Sn4GeSi3 (Pm), -3% uniaxial strain along [010] | PET-OMAD-S (machine-learned potential) | energy relative to the unstrained structure: 5.154 meV per atom | uniaxial normal stress (compression negative): -2.013 GPa
Mo5As4 (I4/m), strained +2.25% in shear between [100] and [001] | CHGNet 0.3.0 (machine-learned potential) | energy relative to the unstrained structure: 0.480 meV per atom | tangential stress: 0.387 GPa
BiAlO3 (R3m), (0001) in-plane biaxial strain of -1.2% | revTPSS | energy relative to the unstrained structure: 4.225 meV per atom | average of the two in-plane principal stresses (tension taken as positive): -4.931 GPa
GeSi9 (I-4), (001) in-plane biaxial strain of -2.4% | Tersoff (force field) | energy relative to the unstrained structure: 10.58 meV per atom | average of the two in-plane principal stresses (tension taken as positive): -3.528 GPa
CsKNO8I (I-4m2), [110] axis strained uniaxially by +2.4% | DFT-PBE | energy relative to the unstrained structure: 0.265 meV per atom | uniaxial normal stress (compression negative): 0.228 GPa
ZnSnO3 (R3c), (0001) in-plane biaxial strain of -1.2% | rev-vdW-DF2 | energy relative to the unstrained structure: 3.241 meV per atom | average of the two in-plane principal stresses (tension taken as positive): -4.106 GPa
CuAu-I-type Ga2AsSb, +3% (001) biaxial strain, out-of-plane dimension fixed | DFT-PBEsol | energy relative to the unstrained structure: 17.70 meV per atom | average of the two in-plane principal stresses (tension taken as positive): 3.525 GPa
Ge3Si5 (Amm2), -2.4% uniaxial strain along [010] | DFT-PBEsol | energy relative to the unstrained structure: 5.833 meV per atom | uniaxial normal stress (compression negative): -3.712 GPa